DFT results

SrPtNiGa2 [P4/nmm], neutral Ga vacancy (4-fold site), 30-atom cell, from the pure elements by r²SCAN → formation enthalpy 1.64 eV
Sn₅Ge₁₁ [No. 115], neutral missing tin atom (site 3 of 3), supercell of 32 atoms, under tin-rich conditions by r²SCAN+D3(BJ)-ATM (remark: doubtful) → formation enthalpy 1.87 eV
Li₃H₃N₂ [No. 6], neutral missing nitrogen atom (4-fold site), 32-atom cell, chemical potentials of the pure elements by PET-OMat-S+D3(BJ) (machine-learned potential) → formation enthalpy 2.84 eV
Hf5TiC2N4 [P-3m1], neutral Ti-on-Hf antisite (site 2 of 3), 36-atom cell, from the pure elements by GGA-PBEsol → formation enthalpy 0.16 eV
Ta₅Mo [No. 123], neutral interstitial oxygen atom, supercell of 24 atoms, under molybdenum-rich conditions by GGA-PBEsol → formation enthalpy -2.95 eV
HfZr₅N₆ [No. 187], neutral zirconium antisite on the hafnium site, 48-atom cell, chemical potentials of the pure elements by GGA-PBEsol → formation enthalpy -0.07 eV
ZrCoPt₂ [No. 139], neutral platinum antisite on the cobalt site, 36-atom cell, chemical potentials of the pure elements by r²SCAN → formation enthalpy -0.95 eV
Ir₂Rh₉Co [No. 123], neutral iridium antisite on the cobalt site, 48-atom cell, chemical potentials of the pure elements by r²SCAN (remark: not the ground state) → formation enthalpy -0.13 eV
Zn6S3SeTe2 [Cm], neutral Zn vacancy (site 3 of 6), 24-atom cell, from the pure elements by WC (remark: doubtful: it includes the strain energy of another functional's geometry) → formation enthalpy 2.84 eV
GaAl₅P₂As₄ [No. 156], neutral gallium antisite on the aluminum site (site 4 of 5), 48-atom cell, chemical potentials of the pure elements by PET-OMat-S (machine-learned potential) → formation enthalpy 0.40 eV
V₆RuPd [No. 200], neutral missing ruthenium atom, 32-atom cell, chemical potentials of the pure elements by GGA-PBEsol → formation enthalpy 4.44 eV
GaAlBN3 [Cc], neutral Al-on-N antisite (site 1 of 3), 36-atom cell, from the pure elements by r²SCAN+rVV10 (remark: doubtful: it includes the strain energy of another functional's geometry) → formation enthalpy 9.51 eV
In₃Al₂As₅ [No. 12], neutral missing arsenic atom (site 1 of 3), 30-atom cell, chemical potentials of the pure elements by r²SCAN+rVV10 → formation enthalpy 0.23 eV
La₂Rh₃Ge [No. 166], neutral interstitial boron atom, 24-atom cell, chemical potentials of the pure elements by r²SCAN+SOC (remark: doubtful: it includes the strain energy of another functional's geometry) → formation enthalpy 1.80 eV
SrPdZnGa [No. 160], neutral palladium antisite on the gallium site, 32-atom cell, chemical potentials of the pure elements by GGA-PBEsol → formation enthalpy -0.14 eV
PbSn₂SSe₂ [No. 139], neutral missing selenium atom, 30-atom cell, chemical potentials of the pure elements by LDA+SOC (remark: doubtful: it includes the strain energy of another functional's geometry) → formation enthalpy 2.31 eV
SrLaAg₁₀ [No. 47], neutral lanthanum self-interstitial, 24-atom cell, chemical potentials of the pure elements by HSE06 (remark: doubtful: it includes the strain energy of another functional's geometry) → formation enthalpy 1.74 eV
In₄Al₂N₃P₃ [No. 8], neutral missing indium atom (next to 3 N and 1 P), 36-atom cell, chemical potentials of the pure elements by r²SCAN → formation enthalpy 3.12 eV
InAl₃N₄ [No. 38], neutral missing aluminum atom (site 2 of 2), 32-atom cell, chemical potentials of the pure elements by GGA-PBEsol → formation enthalpy 8.91 eV
LaCoGa6 [P4/mmm], neutral Ga vacancy (next to 2 Co and 3 Ga), 32-atom cell, from the pure elements by r²SCAN+rVV10 → formation enthalpy 1.72 eV
Ga₄BAs₄Sb [No. 160], neutral antimony antisite on the arsenic site (site 3 of 4), 40-atom cell, chemical potentials of the pure elements by PET-OMat-S (machine-learned potential) → formation enthalpy 0.72 eV
MnPt2Cu5 [Pbam], neutral Mn vacancy, 32-atom cell, from the pure elements by HSE06 (remark: doubtful: it includes the strain energy of another functional's geometry) → formation enthalpy 2.14 eV
Ga₄Al₃As₆Sb [No. 8], neutral arsenic antisite on the aluminum site (site 1 of 3), 56-atom cell, chemical potentials of the pure elements by r²SCAN+D3(BJ) → formation enthalpy 2.42 eV
InGa4AlP6 [Pmm2], neutral Ga vacancy (site 2 of 4), 24-atom cell, from the pure elements by HSE06 (remark: doubtful: it includes the strain energy of another functional's geometry) → formation enthalpy 5.30 eV